r²SCAN, with independent particles gives ordered Ga0.5Al0.5Bi [No. 122] (gap: HSE06, wavelength: 365, period: 100, width: 30, height: 150) a film refractive index at 365 nm of 4.14 and an optical constant k of the film at 365 nm of 2.51.
r2SCAN meta-GGA gives the (010) surface of HfMnB4 [Cmmm] an E_vac − EF of 4.5 eV.
the Bethe-Salpeter equation (on r²SCAN's bands) predicts that BaMg2WN4 [No. 121] has a Bethe-Salpeter binding energy Eb of the first singlet exciton of 0.472 eV, an exciton singlet–triplet splitting of 76.7 meV, a polarization-maximized oscillator strength of the lowest bright excitonic transition of 1.1 per nm³, a total oscillator strength of the lowest bright exciton of 0.76 per nm³, an offset above S1 of the lowest singlet exciton that is not optically dark of 0.000 meV and an offset of the lowest optically bright exciton above S1 of 0.000 meV.
Boltzmann equation in r²SCAN predicts that TiGe7O16 [No. 65] (temperature: 300) has an avg. lattice thermal conductivity (LTC) at room temperature with the r2SCAN meta-GGA of 26.6 W/m-K, a smallest eigenvalue of the κL tensor at room temperature (r2SCAN-BTE) of 24.70 W/m-K, a κL,max/κL,min at room temperature (r2SCAN, BTE) of 1.22 and an average phonon linewidth-to-frequency ratio at room temperature from the Boltzmann transport equation with r2SCAN of 1.15 %.
r2SCAN meta-GGA gives GaAlTe3 [No. 36] a calculated electronic band gap of 0.3 eV.
G0W0 with spin-orbit coupling gives Cs3Sc(PO4)2 [No. 164] a calculated electronic band gap of 7.6 eV.
r²SCAN+rVV10 gives Ba3O (10-10) [No. 193] an E_vac − EF of 2.8 eV.
r2SCAN meta-GGA predicts that CdIn7Ga2ON9 [P1] has a B0 of 143 GPa.
r2SCAN meta-GGA predicts that Li2IrSi3 (10-10) [No. 194] has an E_vac − EF of 3.8 eV.
DFT-LDA predicts that Sc2WOs3 (10-12) [No. 194] has an E_vac − EF of 4.2 eV.
r²SCAN+rVV10 gives CuCdPtO4 [No. 10] a B0 of 140 GPa.
HSE06 hybrid DFT predicts that Sb2OSe2 [No. 12] has a calculated Eg (direct) of 1.54 eV.
Meep, on r²SCAN+U with the gap of HSE06 predicts that YCuO3 [No. 62] has a WGP extinction ratio at 365 nm of 18.2 dB and a transmission of the wire grid at 365 nm of 69 %.
HSE06 hybrid DFT predicts that Li3ScTa2Ir3Ga2As [No. 44] has a cell volume per atom of 14 Å^3/atom.
In the lab, InP (F-43m) shows an electron mass of 0.077 m_e (zincblende, 300 K). HSE06 with spin-orbit coupling where it matters, over all directions gives zinc-blende InP [F-43m] a conduction-band effective mass of 0.10 m_0.
r2SCAN meta-GGA gives UNbO5 [No. 57] a net magnetization of 0.0 μB/atom.